Calculated properties

formula & symmetry & method & electron band mass [m_e] \\
\hline
NaInZrBr6 & P-31c & r2SCAN+rVV10 & 1.30 \\
C$_8$H$_4$ClN$_2$OTl & P2$_1$/c, monoclinic & r2SCAN+rVV10 & 8.00 \\
BaNpS3 & Pnma & r2SCAN+rVV10 & 2.10 \\
PmSI & R-3m & r2SCAN+rVV10 & 1.40 \\
C$_{15}$H$_{12}$BrClN$_2$O$_3$ & Cc, monoclinic & r2SCAN+rVV10 & 2.00 \\
La$_2$BiAs$_3$ & Imm2, orthorhombic & r2SCAN+rVV10 & 0.24 \\
TlOsTaO$_6$ & Cm, monoclinic & r2SCAN meta-GGA & 6.00 \\
AcTc$_2$O$_8$I & P$\bar{3}$m1, trigonal & r2SCAN meta-GGA & 1.70 \\